DFT results

| formula | symmetry | case | observed | theory | remark | surface formation energy [J/m^2] |
|---|---|---|---|---|---|---|
| CuPt-ordered Ga2AsSb | R3m | (11-20) surface, 4.2 Å film | - | PBEsol | - | 0.5 |
| PdTe2 | Pa-3 | (001) surface, 13.4 Å film | - | PBE | - | 0.2 |
| GaAlSb2 | Cm | (010) surface, 8.4 Å film | - | r²SCAN | doubtful: it includes the strain energy of another functional's geometry | 0.4 |
| GaBN2 | P3m1 | (11-20) surface, 5.7 Å film | - | LDA | doubtful: it includes the strain energy of another functional's geometry | 0.4 |
| (100)-oriented TaNbAsP surface | #44 | 8.3 Å film | - | PBE | doubtful: it includes the strain energy of another functional's geometry | 2.4 |
| (11-20)-oriented HfTiC2 surface | #166 | 9.4 Å film | - | PET-MAD-S 1.6 (machine-learned potential) | - | 3.8 |
| (110)-oriented GeBiTe2 surface | #10 | 6.2 Å film | - | PBEsol | - | 0.2 |
| (110)-oriented cubic BP surface | - | 12.8 Å film | - | r2SCAN+D3(BJ) | doubtful: it includes the strain energy of another functional's geometry | 2.4 |
| (110)-oriented body-centered cubic K surface | - | 14.9 Å film | K (bcc, Im-3m): mean surface energy 0.149 J/m² | PET-MAD-S 1.6 (machine-learned potential) | - | 0.1 |
| (110)-oriented GaVS4 surface | #63 | 16.9 Å film | - | PET-OMAD-S (machine-learned potential) | - | 0.8 |
| (10-10)-oriented hexagonal CdS surface | - | 3.6 Å film | - | SevenNet-l3i5 (machine-learned potential) | - | 0.2 |
| Cu3Sn | P63/mmc | (0001) surface, 8.5 Å film | - | LDA | doubtful: it includes the strain energy of another functional's geometry | 1.3 |